Calculated properties

NaBa3Ru2O9 (P-3m1, no. 164) by r²SCAN+SOC => electronic density of states near the Fermi level (within about 0.4 eV) 0.616 states/eV per atom
KAuGa2Te4 (I-4) by r2SCAN => electronic density of states near the Fermi level (within about 0.4 eV) 0.237 states/eV per atom
AgTl2CrCl6 (C2/m, no. 12) by vdW-DF2 => largest atomic spin magnetic moment 2.815 Bohr magnetons
PdPt3Te8 (R-3, no. 148) by MACE-MPA-0 (machine-learned potential) => E_f -0.32 eV/atom
In6N2AsPSb2 (Cm, no. 8) by PET-OMAD-S (machine-learned potential) => transverse wave speed c_T in a polycrystalline solid 1.679 km/s, θ_D from the mean sound velocity 193.1 K
ZnP2O4H4 (Pmma, no. 51), neutral vacant Zn site (Va_{Zn}), supercell of 44 atoms by r²SCAN+D3(BJ)-ATM => total magnetic moment per cell 1.997 Bohr magnetons, largest atomic spin magnetic moment 0.315 Bohr magnetons
Ni5Ga2Sb(100) surface (I4/mmm, no. 139), 7.5 Å thick film by r2SCAN => average nearest-neighbor distance 2.425 angstrom, extent of the slab's atomic coordinates along the surface normal 6.080 angstrom, separation of the closest pair of atoms 2.338 angstrom
TiPdAu6 (C2/m), Cd substituting for Pd, 1 in 4 by BEEF-vdW => electronic density of states near the Fermi level (within about 0.4 eV) 0.577 states/eV per atom
Ta4Hf3VC6 (P1, no. 1) by SevenNet-l3i5 (machine-learned potential) => transverse wave speed c_T in a polycrystalline solid 2.846 km/s, θ_D from the mean sound velocity 403.6 K
Pb3SnTeSSe2 (C2/m, no. 12) by SCAN (remark: doubtful: it includes the strain energy of another functional's geometry) => energy of mixing ΔE_mix (reference states: Pb3SnS2Se2 and Pb3SnTe2Se2, both in space group R-3m) 23.81 meV per atom
Pd5Ag4Zn (P4/mmm) by PBEsol => electronic density of states near the Fermi level (within about 0.2 eV) 0.396 states/eV per atom, G_H 47.35 GPa, E_Hill 129.1 GPa, C11 214.8 GPa, C12 107.0 GPa, C13 147.2 GPa
Ba3CaSn2Sb4 (C2, no. 5) by v2-sregTM => electronic density of states near the Fermi level (within about 0.4 eV) 0.417 states/eV per atom
SrLaTeSe (R3m, no. 160), neutral vacant Se site (Va_{Se}), 28-atom supercell, elemental reference states by HSE06 (remark: doubtful: it includes the strain energy of another functional's geometry) => E_form 4.81 eV
spinel CdIn2O4 (Fd-3m), neutral Zn interstitial, 28-atom cell by HSE06 => calculated largest E_g near the Fermi energy 1.734 eV, calculated HOMO-LUMO energy gap ΔE_HL 0.000 eV
La2Rh4InSn3 (P-4m2, no. 115), neutral In antisite on the Sn site (In_{Sn}) (4-fold site), supercell of 30 atoms by SG4 => electronic density of states near the Fermi level (within about 0.4 eV) 0.747 states/eV per atom
pyrite cobalt disulfide by HSE06 => magnetization M 0.33 Bohr magnetons per atom [experiment: saturation moment per atom = 0.28 μB (pyrite)]